double perovskite Cs₂AgAsCl₆, +2.4% uniaxial strain along [001] by PET-MAD-S 1.6 (machine-learned potential) => E_strained − E_unstrained 1.662 meV/atom, uniaxial stress σ (positive in tension) 0.763 GPa
Ga₃AsSb₂ (space group I4̄m2, tetragonal), -2.4% uniaxial strain along [001] by MACE-MPA-0+D3(BJ) (machine-learned potential) => E_strained − E_unstrained 2.003 meV/atom, uniaxial stress σ (positive in tension) -0.979 GPa
HfZrCl8 (space group P-1), -1.2% biaxial strain in the (100) plane by PBE+D3(BJ) => E_strained − E_unstrained 0.546 meV/atom, average of the two in-plane principal stresses (tension taken as positive) -0.189 GPa
W4S5Se3 (space group Pm), +3% biaxial strain in the (001) plane by PET-OMat-S+D3(BJ) (machine-learned potential) => E_strained − E_unstrained 24.65 meV/atom, average of the two in-plane principal stresses (tension taken as positive) 6.854 GPa
In₃Ga₄P₇ (space group R3m, rhombohedral), -4.5% biaxial strain in the (0001) plane by DFT-PBEsol => E_strained − E_unstrained 49.66 meV/atom, average of the two in-plane principal stresses (tension taken as positive) -8.337 GPa
wurtzite ZnO, +1.5% uniaxial strain along [11-20], other dimensions held by Tersoff (force field) => E_strained − E_unstrained 1.567 meV/atom, uniaxial stress σ (positive in tension) 2.709 GPa
rutile NiF₂ (space group P4₂/mnm, tetragonal), +2% biaxial strain in the (001) plane by CHGNet 0.3.0 (machine-learned potential) => E_strained − E_unstrained 2.654 meV/atom, average of the two in-plane principal stresses (tension taken as positive) 1.871 GPa
In₂GaAlO₆ (space group P6̄m2, hexagonal), +2% biaxial strain in the (0001) plane by MACE-MPA-0 (machine-learned potential) => E_strained − E_unstrained 7.985 meV/atom, average of the two in-plane principal stresses (tension taken as positive) 5.283 GPa
ReO3-type WO₃, +1.5% biaxial strain in the (110) plane by DFT-PBE => E_strained − E_unstrained 8.233 meV/atom, average of the two in-plane principal stresses (tension taken as positive) 6.077 GPa
vacancy-ordered double perovskite Cs₂PtCl₆, -0.75% biaxial strain in the (001) plane by CHGNet 0.3.0 (machine-learned potential) => E_strained − E_unstrained 0.159 meV/atom, average of the two in-plane principal stresses (tension taken as positive) -0.109 GPa
TiCo₂Al (space group P4/mmm, tetragonal), +3% biaxial strain in the (110) plane by MACE-MPA-0 (machine-learned potential) => E_strained − E_unstrained 18.44 meV/atom, average of the two in-plane principal stresses (tension taken as positive) 7.970 GPa
Ga4SeS3, sheet, +1.6% uniaxial strain in its plane, at right angles to a shortest lattice vector by PET-OMat-S (machine-learned potential) => E_strained − E_unstrained 1.527 meV/atom, uniaxial membrane stress (negative in compression) 1.040 N/m